Computed values

According to r2SCAN+U, Mg8Mo16O31F (Cm) has a K0 of 155 GPa.
At the r2SCAN+rVV10 level, Cd2In2Te5 (C2) shows a K0 of 31 GPa.
At the DFT-r2SCAN level, Ni23OsSi8 (P4/mmm) shows a K0 of 242 GPa.
At the DFT-PBEsol level, YTi5Pt5AuGe6 (Pmm2) shows a K0 of 150 GPa.
At the DFT-r2SCAN level, BaSi4O9 (C2/m) shows a K0 of 41 GPa.
According to DFT-r2SCAN, CsPaSc2As2Te2 (R-3m) has a K0 of 53 GPa.
At the DFT-r2SCAN level, SrLa2Sb5Se4S8 (P1) shows a K0 of 30 GPa.
At the r2SCAN+rVV10 level, Li2MgZnP2 (I-42d) shows a K0 of 64 GPa.
According to DFT-r2SCAN, Hf4Os5Si (P4/mmm) has a K0 of 247 GPa.
At the DFT-r2SCAN level, Co5SiB2 (I4/mcm) shows a K0 of 246 GPa.
According to DFT-r2SCAN, Y4Ta3C7 (R-3m) has a K0 of 203 GPa.
At the DFT-r2SCAN level, GdY6ScSi8O28 (P1) shows a K0 of 115 GPa.